DFT results

hydrolysis of the Sc–N bond in the ScN cluster model Sc(OH)F(H2O)-NHSc(OH)2(H2O) by H2O in aqueous solution, hydrolysis in pure water, 3 additional explicit water molecules by ωB97M-V/SMD//B3LYP-D4 (remark: this method missed its lab check; includes the metal's uptake of water; the metal may hold too few waters; forms with a further bridge, which can be much lower, were left out) -> ΔG_RC relative to isolated reactants (T = 25 °C) -81.6 kJ mol⁻¹, ΔG_TS (relative to separated reactants, Sc-N breaking, H transfer, T = 25 °C) -20.1 kJ mol⁻¹, product-complex free energy at 25 °C, referenced to the free reactants -138.1 kJ mol⁻¹
SiH2(OH)-SiH3 + HF2⁻ + NH4⁺ (aqueous Si–Si cleavage, Si cluster model), associative mechanism, 3 additional explicit waters, preformed etchant complex at 1 mol/L by r²SCAN-D4/SMD//B3LYP-D4 (remark: this method missed its lab check) -> ΔG_RC relative to isolated reactants (T = 25 °C) 11.5 kJ mol⁻¹, relative free energy ΔG of the adduct IM1 at 25 °C (separated reactants taken as zero) 16.1 kJ mol⁻¹, G_rel(TS2) at 25 °C (Si–F bond making, isolated reactants = 0) 63.2 kJ mol⁻¹, ΔG(separated reactants → adduct Int2) at 25 °C 44.2 kJ mol⁻¹, relative free energy of TS3 with respect to the isolated reactants (Si-Si bond scission, at 25 °C) 70.8 kJ mol⁻¹, G_rel of intermediate 3 (bond cleaved, new substituent on the central atom, 25 °C, zero at isolated reactants) 47.2 kJ mol⁻¹
aqueous oxidation of an edge Si(OH)F-Si linkage in an H-terminated 10-atom Si cluster that represents the (100) surface, by peracetic acid in the presence of HF, 3 more explicit waters, c(etchant) = 1 mol/L, etchant preassembled, oxidation in multiple steps by PBE0-D3(BJ)/SMD//B3LYP-D4 (remark: this method missed its lab check) -> ΔG_RC relative to isolated reactants (T = 25 °C) 11.3 kJ mol⁻¹, relative free energy ΔG of the adduct IM1 at 25 °C (separated reactants taken as zero) 45.2 kJ mol⁻¹, ΔG(separated reactants → adduct Int2) at 25 °C 38.5 kJ mol⁻¹, Gibbs energy of the third transition state relative to the separated reactants (Si-O forms, Si-Si breaks, O-O breaks and 4 H transfers, 25 °C) 51.5 kJ/mol, product-complex free energy at 25 °C, referenced to the free reactants -496.2 kJ mol⁻¹
breaking of the Si-Ge bond in a cluster model of SiGe, Si(GeH3)(OH)2-GeH3, on reaction with HF in the aqueous phase, plus 2 explicit H2O, etchant conc. 1 M, proceeding associatively by ωB97M-V/SMD//B3LYP-D4 (remark: this method missed its lab check) -> ΔG_RC relative to isolated reactants (T = 25 °C) 20.8 kJ mol⁻¹, G_rel of the 1st TS (Si–F formation with 2-fold H transfer, 25 °C, separated reactants as reference) 59.6 kJ mol⁻¹, relative free energy ΔG of the adduct IM1 at 25 °C (separated reactants taken as zero) 53.6 kJ mol⁻¹, ΔG of TS2 vs. separated reactants (Si–Ge cleavage, 25 °C) 63.9 kJ mol⁻¹, relative Gibbs energy ΔG of INT2 (bond cleaved, incoming group bound to the central atom, 25 °C, separated reactants as zero) 54.9 kJ mol⁻¹, product-complex free energy at 25 °C, referenced to the free reactants -98.5 kJ mol⁻¹
OH⁻-mediated scission of the Si-O bond in Si(OH)3-OH, in water, etchant at 1 mol/L, no additional explicit waters, associative path by LC-ωPBE-D3(BJ)/SMD//B3LYP-D4 (remark: this method missed its lab check; with so few waters the separated reactants lie too high, so the etchant seems too reactive) -> ΔG_RC relative to isolated reactants (T = 25 °C) -50.5 kJ mol⁻¹, ΔG‡(TS1) vs. separated reactants (Si–O formation, 25 °C) 8.9 kJ mol⁻¹, Gibbs energy of the addition intermediate at 25 °C measured from the isolated reactants -33.0 kJ mol⁻¹, ΔG of TS2 vs. separated reactants (Si–O cleavage, 25 °C) 7.9 kJ mol⁻¹, product-complex free energy at 25 °C, referenced to the free reactants -51.3 kJ mol⁻¹
the aqueous cleavage of the Ge-Ge bond of Ge(GeH3)(OH)F-GeH3 (a cluster model of germanium) by OH⁻, 3 further explicit waters, etchant at 1 mol/L, associative path by ωB97M-V/SMD//B3LYP-D4 (remark: this method missed its lab check) -> ΔG_RC relative to isolated reactants (T = 25 °C) 4.4 kJ mol⁻¹, Gibbs free energy difference ΔG at 25 °C of transition state 1 (Ge-O formation accompanied by H transfer) with respect to the sum of the isolated reactants 24.2 kJ mol⁻¹, relative free energy ΔG of the adduct IM1 at 25 °C (separated reactants taken as zero) -13.0 kJ mol⁻¹, G(TS2) − G(separated reactants) for the Ge–Ge bond-breaking step at 25 °C 48.0 kJ mol⁻¹, relative Gibbs energy ΔG of INT2 (bond cleaved, incoming group bound to the central atom, 25 °C, separated reactants as zero) 43.6 kJ mol⁻¹, G_rel of the 3rd TS (H transfer, T = 25 °C, zero at separated reactants) 67.0 kJ mol⁻¹
the aqueous cleavage of the In-O bond of InCl2(H2O)-OIn(OH)2(H2O) (a cluster model of In2O3) by OH⁻, 3 further explicit waters, etchant at 1 mol/L, hydrolysis by PBE0-D3(BJ)/SMD//B3LYP-D4 (remark: this method missed its lab check; includes the metal's uptake of water; the metal may hold too few waters; forms with a further bridge, which can be much lower, were left out) -> ΔG_RC relative to isolated reactants (T = 25 °C) -57.9 kJ mol⁻¹, transition-state Gibbs energy with respect to the separated reactants (In–O scission, 25 °C) -35.1 kJ mol⁻¹, product-complex free energy at 25 °C, referenced to the free reactants -37.2 kJ mol⁻¹
breaking of the Si-O bond in a cluster model of SiO2, SiF3-OSiH3, on reaction with H3PO4 in the aqueous phase, plus 6 explicit H2O, etchant conc. 1 M, proceeding associatively by r²SCAN-D4/SMD//B3LYP-D4 (remark: this method missed its lab check) -> ΔG_RC relative to isolated reactants (T = 25 °C) 30.5 kJ mol⁻¹, ΔG‡(TS1) vs. separated reactants (Si–O formation, 25 °C) 37.7 kJ mol⁻¹, relative free energy ΔG of the adduct IM1 at 25 °C (separated reactants taken as zero) 5.2 kJ mol⁻¹, G_rel(TS2) at 25 °C (Si–O bond making, isolated reactants = 0) 23.0 kJ mol⁻¹, ΔG(separated reactants → adduct Int2) at 25 °C -1.4 kJ mol⁻¹, Gibbs free energy change at 25 °C from the separated reactants to the third transition state (3 H transfers) 9.6 kJ mol⁻¹
OH⁻-mediated Hf–O bond cleavage in the Hf(OSiH3)2(OH)-OSiH3 cluster model of hafnium silicate in aqueous solution, 3 more waters included explicitly, 1 mol dm⁻³ etchant, proceeds by hydrolysis by ωB97M-V/C-PCM//B3LYP-D4 (remark: this method missed its lab check; includes the metal's uptake of water; the metal may hold too few waters; forms with a further bridge, which can be much lower, were left out) -> ΔG_RC relative to isolated reactants (T = 25 °C) -118.5 kJ mol⁻¹, transition-state Gibbs energy with respect to the separated reactants (Hf–O scission, 25 °C) -47.3 kJ mol⁻¹, product-complex free energy at 25 °C, referenced to the free reactants -87.7 kJ mol⁻¹
Hf–O bond cleavage in Hf(OH)F2-OHf(OH)3 (a cluster model of HfO2) by HF2⁻ in aqueous solution, 3 extra explicit H2O, [etchant] = 1 M, incoming ligand coordinates to the metal first by LC-ωPBE-D3(BJ)/SMD//B3LYP-D4 (remark: this method missed its lab check; includes the metal's uptake of water; the metal may hold too few waters; forms with a further bridge, which can be much lower, were left out) -> ΔG_RC relative to isolated reactants (T = 25 °C) -86.9 kJ mol⁻¹, Gibbs free energy difference ΔG at 25 °C of transition state 1 (Hf-F formation accompanied by H transfer) with respect to the sum of the isolated reactants -79.1 kJ mol⁻¹, G_rel of the 1st intermediate (intact bond, new metal-bound group other than H2O, T = 25 °C, referenced to separated reactants) -161.4 kJ mol⁻¹, G(TS2) − G(separated reactants) for the Hf–F bond-forming and H-transfer step at 25 °C -121.8 kJ mol⁻¹, relative Gibbs energy ΔG of INT2 (bond uncleaved, incoming non-water group bound to the metal, 25 °C, separated reactants as zero) -195.9 kJ mol⁻¹, ΔG(TS3, Hf–O cleavage) vs. separated reactants at 25 °C -134.1 kJ mol⁻¹
Si(OH)3-C6H5 cluster (modelling a low-k film, as deposited or after a plasma) undergoing H3O⁺-assisted hydrolysis of its Si-C bond in water, with 3 extra water molecules treated explicitly, 1 mol L⁻¹ etchant, direct pathway involving no adduct by ωB97M-V/C-PCM//B3LYP-D4 (remark: this method missed its lab check; probably too high, as the hydronium must stay beside the bond) -> ΔG_RC relative to isolated reactants (T = 25 °C) 26.0 kJ mol⁻¹, TS1 Gibbs energy minus the sum of the isolated reactant Gibbs energies (H transfer, T = 25 °C) 127.0 kJ mol⁻¹, ΔG of the pre-cleavage intermediate measured from the separated reactants at 25 °C 86.2 kJ mol⁻¹, Gibbs energy of the second transition state relative to the separated reactants (Si-O forms and Si-C breaks, 25 °C) 94.2 kJ/mol, product-complex free energy at 25 °C, referenced to the free reactants -46.4 kJ mol⁻¹
aqueous-phase Si–C bond cleavage by H2O in a Si(OH)3-CH3 cluster model of low-k organosilicate glass, 6 explicit H2O added, in neat water, dissociative by ωB97M-V/C-PCM//B3LYP-D4 (remark: this method missed its lab check) -> ΔG_RC relative to isolated reactants (T = 25 °C) 6.8 kJ mol⁻¹, Gibbs energy of the first transition state relative to the separated reactants (Si-C breaks and 3 H transfers, 25 °C) 201.1 kJ/mol, free-energy change at 25 °C from the separated reactants to the intermediate with the bond broken and the site left vacant 114.5 kJ mol⁻¹, product-complex free energy at 25 °C, referenced to the free reactants -80.6 kJ mol⁻¹
aqueous-phase oxidation of Si(GeH3)(OH)2-GeH3 (a model cluster for SiGe) with H2SO5 at the Si-Ge bond, 3 more explicit waters, c(etchant) = 1 mol/L, etchant preassembled, oxidation in multiple steps by ωB97M-V/SMD//B3LYP-D4 (remark: this method missed its lab check) -> ΔG_RC relative to isolated reactants (T = 25 °C) 11.5 kJ mol⁻¹, Gibbs free energy difference ΔG at 25 °C of transition state 1 (Si-O formation accompanied by H transfer) with respect to the sum of the isolated reactants 54.8 kJ mol⁻¹, Gibbs energy of the addition intermediate at 25 °C measured from the isolated reactants 46.0 kJ mol⁻¹, ΔG_TS2 relative to the separated reactants, concerted Ge-O formation, Si-Ge and O-O scission and 2 H transfers, 25 °C 78.9 kJ mol⁻¹, product-complex free energy at 25 °C, referenced to the free reactants -472.1 kJ mol⁻¹
F⁻-mediated splitting of Ge(OH)-OGeOH (GeO model cluster) at its Ge–O bond under aqueous conditions, plus 3 explicit H2O, etchant conc. 1 M, proceeding associatively by LC-ωPBE-D3(BJ)/SMD//B3LYP-D4 (remark: this method missed its lab check) -> ΔG_RC relative to isolated reactants (T = 25 °C) 26.2 kJ mol⁻¹, relative free energy ΔG of the adduct IM1 at 25 °C (separated reactants taken as zero) 8.1 kJ mol⁻¹, free energy at 25 °C of the second activated complex (2 hydrogen transfers) relative to the sum of the individual reactant free energies 22.5 kJ mol⁻¹, ΔG(separated reactants → adduct Int2) at 25 °C 12.4 kJ mol⁻¹, Gibbs free energy change at 25 °C from the separated reactants to the third transition state (2 H transfers) 18.0 kJ mol⁻¹, G(INT3, adduct) − G(separated reactants) at 25 °C 5.0 kJ mol⁻¹
breaking of the Si-O bond in a cluster model of SiO2, SiF3-OSi(OH)3, on reaction with HF in the aqueous phase, plus 6 explicit H2O, etchant conc. 1 M, proceeding associatively by ωB97M-V/SMD//B3LYP-D4 (remark: this method missed its lab check) -> ΔG_RC relative to isolated reactants (T = 25 °C) 10.9 kJ mol⁻¹, Gibbs free energy difference ΔG at 25 °C of transition state 1 (Si-F formation accompanied by H transfer) with respect to the sum of the isolated reactants 23.5 kJ mol⁻¹, relative free energy ΔG of the adduct IM1 at 25 °C (separated reactants taken as zero) -17.8 kJ mol⁻¹, G_rel(TS2) at 25 °C (Si–O bond making, isolated reactants = 0) 3.2 kJ mol⁻¹, ΔG(separated reactants → adduct Int2) at 25 °C -13.3 kJ mol⁻¹, G_rel of the 3rd TS (H transfer, T = 25 °C, zero at separated reactants) -11.8 kJ mol⁻¹
the aqueous cleavage of the Si-O bond of Si(OH)3-OH by water, 6 further explicit waters, in pure water, associative path by LC-ωPBE-D3(BJ)/SMD//B3LYP-D4 (remark: this method missed its lab check) -> ΔG_RC relative to isolated reactants (T = 25 °C) 8.6 kJ mol⁻¹, relative free energy ΔG of the adduct IM1 at 25 °C (separated reactants taken as zero) 72.1 kJ mol⁻¹, free energy at 25 °C of the second activated complex (2 hydrogen transfers) relative to the sum of the individual reactant free energies 75.1 kJ mol⁻¹, ΔG(separated reactants → adduct Int2) at 25 °C 56.9 kJ mol⁻¹, ΔG(TS3, Si–O cleavage) vs. separated reactants at 25 °C 57.8 kJ mol⁻¹, product-complex free energy at 25 °C, referenced to the free reactants 12.6 kJ mol⁻¹
the aqueous cleavage of the Si-N bond of Si(CH2SiH3)(OH)2-NHSiH3 (a cluster model of SiCN) by HF with H3PO4, 3 further explicit waters, etchant at 1 mol/L, its parts already together, associative path by r²SCAN-D4/SMD//B3LYP-D4 (remark: this method missed its lab check) -> ΔG_RC relative to isolated reactants (T = 25 °C) 16.2 kJ mol⁻¹, Gibbs free energy difference ΔG at 25 °C of transition state 1 (Si-F formation accompanied by H transfer) with respect to the sum of the isolated reactants 38.8 kJ mol⁻¹, Gibbs energy of the addition intermediate at 25 °C measured from the isolated reactants -11.1 kJ mol⁻¹, ΔG of TS2 vs. separated reactants (Si–N cleavage, 25 °C) -4.6 kJ mol⁻¹, product-complex free energy at 25 °C, referenced to the free reactants -63.9 kJ mol⁻¹
the aqueous cleavage of the Si-Ge bond of Si(OH)3-Ge(GeH3)3 (a cluster model of SiGe) by water, 3 further explicit waters, in pure water, associative path by LC-ωPBE-D3(BJ)/SMD//B3LYP-D4 (remark: this method missed its lab check) -> ΔG_RC relative to isolated reactants (T = 25 °C) 0.9 kJ mol⁻¹, ΔG‡(TS1) vs. separated reactants (Si–O formation, 25 °C) 54.5 kJ mol⁻¹, relative free energy ΔG of the adduct IM1 at 25 °C (separated reactants taken as zero) 47.3 kJ mol⁻¹, ΔG of TS2 vs. separated reactants (Si–Ge cleavage, 25 °C) 78.6 kJ mol⁻¹, relative Gibbs energy ΔG of INT2 (bond cleaved, incoming group bound to the central atom, 25 °C, separated reactants as zero) 61.6 kJ mol⁻¹, G_rel of the 3rd TS (H transfer, T = 25 °C, zero at separated reactants) 85.1 kJ mol⁻¹
the aqueous oxidation of the Si-H bond of Si(OH)3-H by H2O2 with F⁻, 3 further explicit waters, etchant at 1 mol/L, its parts already together, multistep oxidation by LC-ωPBE-D3(BJ)/SMD//B3LYP-D4 (remark: this method missed its lab check) -> ΔG_RC relative to isolated reactants (T = 25 °C) 5.5 kJ mol⁻¹, G_rel of the 1st TS (Si–O formation with 3-fold H transfer, 25 °C, separated reactants as reference) 79.5 kJ mol⁻¹, Gibbs energy of the addition intermediate at 25 °C measured from the isolated reactants 54.9 kJ mol⁻¹, second transition-state free energy at 25 °C for oxygen–hydrogen bond formation with hydrogen transfer and cleavage of the Si–H and O–O bonds, referenced to infinitely separated reactants 122.6 kJ mol⁻¹, product-complex free energy at 25 °C, referenced to the free reactants -441.8 kJ mol⁻¹
aqueous-phase Si–Si bond scission by water (aided by NH3) in the SiH(OH)2-SiH3 cluster model of Si, plus 3 explicit H2O, etchant conc. 1 M, proceeding associatively by LC-ωPBE-D3(BJ)/SMD//B3LYP-D4 (remark: this method missed its lab check) -> ΔG_RC relative to isolated reactants (T = 25 °C) 12.5 kJ mol⁻¹, relative free energy ΔG of the adduct IM1 at 25 °C (separated reactants taken as zero) 55.4 kJ mol⁻¹, ΔG(separated reactants → adduct Int2) at 25 °C 44.8 kJ mol⁻¹, relative free energy of TS3 with respect to the isolated reactants (Si-Si bond scission, at 25 °C) 64.0 kJ mol⁻¹, G_rel of intermediate 3 (bond cleaved, new substituent on the central atom, 25 °C, zero at isolated reactants) 32.7 kJ mol⁻¹, free energy of the H-transfer transition state TS4 relative to the isolated reactants at 25 °C 33.2 kJ mol⁻¹
H3O⁺-assisted cleavage of the Si–Ge bond by HF in water for the Si(GeH3)3-GeH3 cluster model of SiGe, extra explicit H2O: 3, etchant: 1 mol/L, preassociated, pathway: direct, no adduct by ωB97M-V/C-PCM//B3LYP-D4 (remark: this method missed its lab check) -> ΔG_RC relative to isolated reactants (T = 25 °C) 60.5 kJ mol⁻¹, Gibbs free energy of the transition state (Si–F formation, Si–Ge cleavage, 3 H transfers) relative to the separated reactants at 25 °C 176.4 kJ mol⁻¹, product-complex free energy at 25 °C, referenced to the free reactants -5.2 kJ mol⁻¹
cleavage of the Si–O bond in the Ti silicate model cluster Si(OH)3-OTi(OH)3 by aqueous HF, plus 3 explicit H2O, etchant conc. 1 M, proceeding associatively by r²SCAN-D4/SMD//B3LYP-D4 (remark: this method missed its lab check; includes the metal's uptake of water; the metal may hold too few waters; forms with a further bridge, which can be much lower, were left out) -> ΔG_RC relative to isolated reactants (T = 25 °C) -13.7 kJ mol⁻¹, ΔG‡(TS1) vs. separated reactants (Si–F formation, 25 °C) 24.5 kJ mol⁻¹, Gibbs energy of the addition intermediate at 25 °C measured from the isolated reactants 0.5 kJ mol⁻¹, ΔG of TS2 vs. separated reactants (Si–O cleavage, 25 °C) 28.8 kJ mol⁻¹
Ge-Ge scission by NH2O⁻(aq) (Ge model cluster: Ge(GeH3)3-GeH3), with 3 extra water molecules treated explicitly, 1 mol L⁻¹ etchant, direct pathway involving no adduct by LC-ωPBE-D3(BJ)/SMD//B3LYP-D4 (remark: this method missed its lab check) -> ΔG_RC relative to isolated reactants (T = 25 °C) 24.9 kJ mol⁻¹, free energy at 25 °C of the bond-cleaved intermediate with a new group on the centre, relative to the isolated reactants 103.9 kJ mol⁻¹, relative Gibbs energy of TS2 (hydrogen transfer, 25 °C, separated reactants as zero) 142.2 kJ mol⁻¹, product-complex free energy at 25 °C, referenced to the free reactants 63.6 kJ mol⁻¹
aqueous cleavage of the Ge-O bond of Ge(GeH3)3-OGeH3 (a cluster model of germanium's native oxide) by H2O2 (keeping its O-O bond), with 3 extra water molecules treated explicitly, 1 mol L⁻¹ etchant, direct pathway involving no adduct by LC-ωPBE-D3(BJ)/SMD//B3LYP-D4 (remark: this method missed its lab check) -> ΔG_RC relative to isolated reactants (T = 25 °C) 16.6 kJ mol⁻¹, product-complex free energy at 25 °C, referenced to the free reactants 27.4 kJ mol⁻¹